Calculated properties

Within HISS, Hf replacing Si paired with the F interstitial in α-quartz silicon dioxide (P3$_2$21, no. 154) (total spin moment of 1 μB in the 0 charge state and 0 μB in the -1 charge state, with a metastable structure in the -1 charge state) (remark: this method missed its lab check) is found to have a transition level above valence band (0/-1) of 2.54 eV and a transition level below conduction band (0/-1) of 6.44 eV.

Within transition-state theory on PBEsol with r2SCAN+rVV10's prefactor, an isolated P adatom on clean m-HfO$_2$($\bar{1}$11) (remark: the same calculation in r2SCAN+rVV10 missed its lab check on barriers) is found to have a rate per path of hopping in the second easiest direction (25 °C) of 9.7e-08 s⁻¹, a rate per path of hopping in the second easiest direction (100 °C) of 0.00085 s⁻¹, a rate per path of hopping in the second easiest direction (250 °C) of 26 s⁻¹ and a rate per path of hopping in the second easiest direction (400 °C) of 8300 s⁻¹.